r²SCAN run on tetragonal La₄Mg (I4/m, tetragonal) finished: lightness in the CIE L*a*b* color space = 88, CIELAB red-green coordinate a* = -1, yellowness (b*) = 3, chroma in the CIE L*a*b* colour space = 3
r²SCAN run on Hf2ZrTiN (P4/mmm) finished: lightness in the CIE L*a*b* color space = 77, CIELAB red-green coordinate a* = 2, yellowness (b*) = 0.00, chroma in the CIE L*a*b* colour space = 2
r²SCAN run on tetragonal YMgSi₂ (I4₁/amd, tetragonal) finished: lightness in the CIE L*a*b* color space = 77, CIELAB red-green coordinate a* = 0.00, yellowness (b*) = 0.00, chroma in the CIE L*a*b* colour space = 1
r²SCAN run on monoclinic SrPd₃Bi₂ (C2/m, monoclinic) finished: lightness in the CIE L*a*b* color space = 74, CIELAB red-green coordinate a* = 0.00, yellowness (b*) = 2, chroma in the CIE L*a*b* colour space = 2
r²SCAN run on CaAg8 (I4/mmm) finished: lightness in the CIE L*a*b* color space = 93, CIELAB red-green coordinate a* = 0.00, yellowness (b*) = 2, chroma in the CIE L*a*b* colour space = 2
r²SCAN run on Ca2Ni4ZnSb3 (P-4m2) finished: lightness in the CIE L*a*b* color space = 76, CIELAB red-green coordinate a* = -2, yellowness (b*) = 13, chroma in the CIE L*a*b* colour space = 13
r²SCAN run on monoclinic SrNi₃Zn₉ (C2/m, monoclinic) finished: lightness in the CIE L*a*b* color space = 82, CIELAB red-green coordinate a* = 0.00, yellowness (b*) = -1, chroma in the CIE L*a*b* colour space = 1
r²SCAN run on Zr2Be2Tl (Cmmm) finished: lightness in the CIE L*a*b* color space = 76, CIELAB red-green coordinate a* = -1, yellowness (b*) = 0.00, chroma in the CIE L*a*b* colour space = 1
r²SCAN run on cubic Sc₂OsPt (Fm-3m, cubic) finished: lightness in the CIE L*a*b* color space = 75, CIELAB red-green coordinate a* = 9, yellowness (b*) = 11, chroma in the CIE L*a*b* colour space = 14
r²SCAN run on orthorhombic LaPtCu₂Ga₂ (Cmmm, orthorhombic) finished: lightness in the CIE L*a*b* color space = 79, CIELAB red-green coordinate a* = -1, yellowness (b*) = 12, chroma in the CIE L*a*b* colour space = 12
r²SCAN run on cubic Cu₂AgIn (Fm-3m, cubic) finished: lightness in the CIE L*a*b* color space = 79, CIELAB red-green coordinate a* = 40, yellowness (b*) = 10, chroma in the CIE L*a*b* colour space = 41
r²SCAN run on hexagonal AgAuGa (P-6m2, hexagonal) finished: lightness in the CIE L*a*b* color space = 88, CIELAB red-green coordinate a* = 0.00, yellowness (b*) = 1, chroma in the CIE L*a*b* colour space = 1